Simulation summary

Q: What does r²SCAN with HSE06 band edges give for Hᵢ in MgCrO₄ (magnesium chromium oxide) (Cmcm, no. 63)?
A: The zero phonon line (hole capture at charge 0) is 2.40 eV, the relaxation energy (hole capture at charge 0) is 0.91 eV, the mean phonon energy (hole capture at charge 0) is 78 meV, the lower bound on the Huang Rhys factor (hole capture at charge 0) is 11.7, the classical barrier to nonradiative capture (hole capture at charge 0) is 0.61 eV and the emission peak if radiative (hole capture at charge 0) is 1.49 eV.

Task: estimate the r²SCAN with HSE06 band edges result for Nᵢ in Na₂Li(NH₂)₃ (P4₂/m, no. 84).
Answer: zero phonon line (electron capture at charge +1) 2.62 eV and relaxation energy (electron capture at charge +1) 1.69 eV

Q: What does DD-RSH-CAM give for Au_{Al} in 2H-AlN?
A: The zero phonon line (hole capture at charge -2) is 3.34 eV, the relaxation energy (hole capture at charge -2) is 0.63 eV, the mean phonon energy (hole capture at charge -2) is 71 meV, the lower bound on the Huang Rhys factor (hole capture at charge -2) is 8.8, the classical barrier to nonradiative capture (hole capture at charge -2) is 2.91 eV and the emission peak if radiative (hole capture at charge -2) is 2.71 eV.

Task: estimate the r²SCAN with HSE06 band edges result for Luᵢ in Lu₂Ti₄O₁₁ (lutetium titanium oxide) (C2/c, no. 15) (remark: further charges may be stable).
Answer: zero phonon line (hole capture at charge +2) 3.69 eV, relaxation energy (hole capture at charge +2) 0.68 eV, mean phonon energy (hole capture at charge +2) 76 meV, lower bound on the Huang Rhys factor (hole capture at charge +2) 9.0, classical barrier to nonradiative capture (hole capture at charge +2) 3.29 eV and emission peak if radiative (hole capture at charge +2) 3.00 eV

Task: estimate the r²SCAN+rVV10 with HSE06 band edges result for Cu_{Zn} in ZnBr₂ (zinc bromide) (I4₁/acd, no. 142).
Answer: zero phonon line (electron capture at charge 0) 2.45 eV, relaxation energy (electron capture at charge 0) 0.34 eV, mean phonon energy (electron capture at charge 0) 22 meV, lower bound on the Huang Rhys factor (electron capture at charge 0) 15.5, classical barrier to nonradiative capture (electron capture at charge 0) 3.29 eV and emission peak if radiative (electron capture at charge 0) 2.11 eV

Task: estimate the r²SCAN with HSE06 band edges result for Mg_{Si} in Mg₂SiO₄ (P3̄m1, no. 164) (remark: further charges may be stable).
Answer: zero phonon line (electron capture at charge -1) 3.52 eV, relaxation energy (electron capture at charge -1) 1.29 eV, mean phonon energy (electron capture at charge -1) 63 meV, lower bound on the Huang Rhys factor (electron capture at charge -1) 20.5, classical barrier to nonradiative capture (electron capture at charge -1) 0.98 eV and emission peak if radiative (electron capture at charge -1) 2.24 eV

Q: What does r²SCAN with HSE06 band edges give for Mg_{Y} in Y₄N₂S₃ (Pnnm, no. 58) (at (x, y, z) = (0.21, 0.44, 0), Wyckoff 4g) (remark: further charges may be stable)?
A: The zero phonon line (electron capture at charge 0) is 1.37 eV, the relaxation energy (electron capture at charge 0) is 0.64 eV, the mean phonon energy (electron capture at charge 0) is 45 meV, the lower bound on the Huang Rhys factor (electron capture at charge 0) is 14.1, the classical barrier to nonradiative capture (electron capture at charge 0) is 0.21 eV and the emission peak if radiative (electron capture at charge 0) is 0.73 eV.

Task: estimate the r²SCAN with HSE06 band edges result for V on Ga's site in InGa7N8 (Cm) (site 4b at 0.25 0.25 0.5) (remark: further charges may be stable).
Answer: zero phonon line (electron capture at charge +2) 1.38 eV, relaxation energy (electron capture at charge +2) 0.52 eV, mean phonon energy (electron capture at charge +2) 85 meV, lower bound on the Huang Rhys factor (electron capture at charge +2) 6.1, classical barrier to nonradiative capture (electron capture at charge +2) 0.36 eV and emission peak if radiative (electron capture at charge +2) 0.86 eV

Task: estimate the r²SCAN with HSE06 band edges result for Vac_{C} in 10H-SiC (P3m1, no. 156) (crystallographic site 1a located at 0, 0, 0.48).
Answer: zero phonon line (hole capture at charge +1) 1.69 eV, relaxation energy (hole capture at charge +1) 0.57 eV, mean phonon energy (hole capture at charge +1) 68 meV, lower bound on the Huang Rhys factor (hole capture at charge +1) 8.4, classical barrier to nonradiative capture (hole capture at charge +1) 0.55 eV and emission peak if radiative (hole capture at charge +1) 1.12 eV

Task: estimate the r²SCAN with HSE06 band edges result for Ag vacancy in CaAg2O4 (I41/a).
Answer: zero phonon line (electron capture at charge +2) 1.30 eV, relaxation energy (electron capture at charge +2) 0.64 eV, mean phonon energy (electron capture at charge +2) 22 meV, lower bound on the Huang Rhys factor (electron capture at charge +2) 29.7, classical barrier to nonradiative capture (electron capture at charge +2) 0.17 eV and emission peak if radiative (electron capture at charge +2) 0.66 eV

Q: What does r²SCAN with HSE06 band edges give for Vac_{In} in AgIn(SO₄)₂ (C2/m, no. 12) (remark: further charges may be stable)?
A: The zero phonon line (electron capture at charge -2) is 1.79 eV, the relaxation energy (electron capture at charge -2) is 0.92 eV, the mean phonon energy (electron capture at charge -2) is 82 meV, the classical barrier to nonradiative capture (electron capture at charge -2) is 0.21 eV, the emission peak if radiative (electron capture at charge -2) is 0.87 eV and the emission width at 300 K (electron capture at charge -2) is 0.67 eV.

Task: estimate the r²SCAN with HSE06 band edges result for Vac_{Se} in chalcopyrite AgAlSe₂ (I4̄2d, no. 122).
Answer: zero phonon line (hole capture at charge -1) 1.92 eV, relaxation energy (hole capture at charge -1) 0.33 eV, mean phonon energy (hole capture at charge -1) 24 meV, classical barrier to nonradiative capture (hole capture at charge -1) 1.95 eV, emission peak if radiative (hole capture at charge -1) 1.60 eV and emission width at 300 K (hole capture at charge -1) 0.32 eV

Task: estimate the r²SCAN with HSE06 band edges result for S_{N} in Ag₃NSeO₃ (R3c, no. 161).
Answer: zero phonon line (hole capture at charge 0) 0.95 eV, relaxation energy (hole capture at charge 0) 0.64 eV, mean phonon energy (hole capture at charge 0) 22 meV, lower bound on the Huang Rhys factor (hole capture at charge 0) 28.7 and classical barrier to nonradiative capture (hole capture at charge 0) 0.04 eV

Q: What does r²SCAN with HSE06 band edges give for Mg on Al's site in BaAl(BO3)F2 (P-62c)?
A: The zero phonon line (electron capture at charge 0) is 6.09 eV, the relaxation energy (electron capture at charge 0) is 1.58 eV, the mean phonon energy (electron capture at charge 0) is 84 meV, the lower bound on the Huang Rhys factor (electron capture at charge 0) is 18.8, the classical barrier to nonradiative capture (electron capture at charge 0) is 3.23 eV and the emission peak if radiative (electron capture at charge 0) is 4.52 eV.

Task: estimate the r²SCAN with HSE06 band edges result for N on O's site in KPO3 (P21/c) (site 4e at 0.16 0.04 0.14).
Answer: zero phonon line (electron capture at charge 0) 4.20 eV, relaxation energy (electron capture at charge 0) 1.32 eV, mean phonon energy (electron capture at charge 0) 83 meV, lower bound on the Huang Rhys factor (electron capture at charge 0) 16.0, classical barrier to nonradiative capture (electron capture at charge 0) 1.57 eV and emission peak if radiative (electron capture at charge 0) 2.88 eV

Q: What does r²SCAN with HSE06 band edges give for As on Al's site in AgAl3As2Se2 (P-4m2) (site 1d at 0 0 0.5) (remark: further charges may be stable)?
A: The zero phonon line (electron capture at charge +1) is 1.16 eV, the relaxation energy (electron capture at charge +1) is 0.19 eV, the mean phonon energy (electron capture at charge +1) is 34 meV, the lower bound on the Huang Rhys factor (electron capture at charge +1) is 5.8, the classical barrier to nonradiative capture (electron capture at charge +1) is 1.21 eV and the emission peak if radiative (electron capture at charge +1) is 0.97 eV.

Q: What does r²SCAN with HSE06 band edges give for K on Ba's site in Ba2Si5N8 (Pmn21) (site 2a at 0 0.14 0.37) (remark: further charges may be stable)?
A: The zero phonon line (electron capture at charge 0) is 3.25 eV, the relaxation energy (electron capture at charge 0) is 0.85 eV, the mean phonon energy (electron capture at charge 0) is 74 meV, the lower bound on the Huang Rhys factor (electron capture at charge 0) is 11.4, the classical barrier to nonradiative capture (electron capture at charge 0) is 1.71 eV and the emission peak if radiative (electron capture at charge 0) is 2.40 eV.

Q: What does r²SCAN with HSE06 band edges give for Zr_{Ho} in Ho₂Si₄CN₆ (P2₁/c, no. 14) (atomic position 4e: 0.16, 0.09, 0.42) (remark: further charges may be stable)?
A: The zero phonon line (hole capture at charge 0) is 3.28 eV, the relaxation energy (hole capture at charge 0) is 0.74 eV, the mean phonon energy (hole capture at charge 0) is 66 meV, the lower bound on the Huang Rhys factor (hole capture at charge 0) is 11.3, the classical barrier to nonradiative capture (hole capture at charge 0) is 2.19 eV and the emission peak if radiative (hole capture at charge 0) is 2.54 eV.

Task: estimate the r²SCAN with HSE06 band edges result for C_{O} in Zn₂GaO₂N (Cmc2₁, no. 36) (remark: further charges may be stable).
Answer: zero phonon line (electron capture at charge +1) 1.45 eV, relaxation energy (electron capture at charge +1) 0.45 eV, mean phonon energy (electron capture at charge +1) 54 meV, lower bound on the Huang Rhys factor (electron capture at charge +1) 8.4, classical barrier to nonradiative capture (electron capture at charge +1) 0.55 eV and emission peak if radiative (electron capture at charge +1) 1.00 eV

Q: What does r²SCAN+rVV10 with HSE06 band edges give for F_{I} in rhombohedral BiI₃ (R3̄, no. 148)?
A: The zero phonon line (hole capture at charge -2) is 1.98 eV, the relaxation energy (hole capture at charge -2) is 0.63 eV, the emission peak if radiative (hole capture at charge -2) is 1.35 eV and the emission width at 300 K (hole capture at charge -2) is 0.43 eV.

Q: What does DD-RSH-CAM give for Mg_{Al} in Ga₃AlO₆ (gallium aluminum oxide) (R3̄, no. 148)?
A: The zero phonon line (electron capture at charge 0) is 4.88 eV, the relaxation energy (electron capture at charge 0) is 1.71 eV, the mean phonon energy (electron capture at charge 0) is 55 meV, the lower bound on the Huang Rhys factor (electron capture at charge 0) is 30.9, the classical barrier to nonradiative capture (electron capture at charge 0) is 1.47 eV and the emission peak if radiative (electron capture at charge 0) is 3.17 eV.

Task: estimate the r²SCAN with HSE06 band edges result for Va_{O} in brannerite-type CdV₂O₆ (atomic position 4i: 0.33, 0, 0.87) (remark: further charges may be stable).
Answer: zero phonon line (hole capture at charge +1) 2.21 eV, relaxation energy (hole capture at charge +1) 0.46 eV, mean phonon energy (hole capture at charge +1) 90 meV, lower bound on the Huang Rhys factor (hole capture at charge +1) 5.1, classical barrier to nonradiative capture (hole capture at charge +1) 1.66 eV and emission peak if radiative (hole capture at charge +1) 1.75 eV

Q: What does r²SCAN with HSE06 band edges give for Mg on Al's site in Al2MoO6 (P42/mnm) (remark: further charges may be stable)?
A: The zero phonon line (electron capture at charge 0) is 1.75 eV, the relaxation energy (electron capture at charge 0) is 0.96 eV, the mean phonon energy (electron capture at charge 0) is 58 meV, the lower bound on the Huang Rhys factor (electron capture at charge 0) is 16.4, the classical barrier to nonradiative capture (electron capture at charge 0) is 0.16 eV and the emission peak if radiative (electron capture at charge 0) is 0.79 eV.

Q: What does r²SCAN with HSE06 band edges give for Ga on Si's site in Si2ON2 (Cmc21) (remark: further charges may be stable)?
A: The zero phonon line (electron capture at charge 0) is 5.18 eV, the relaxation energy (electron capture at charge 0) is 0.99 eV, the mean phonon energy (electron capture at charge 0) is 92 meV, the lower bound on the Huang Rhys factor (electron capture at charge 0) is 10.8, the classical barrier to nonradiative capture (electron capture at charge 0) is 4.42 eV and the emission peak if radiative (electron capture at charge 0) is 4.19 eV.